First-principles data

InScO₃ (space group R3m) was studied in mBJ, where its electron effective mass m* equals 0.42 m_0. LiAuClI (space group Pmm2) was studied in PBE+D3, where its electron effective mass m* equals 0.28 m_0.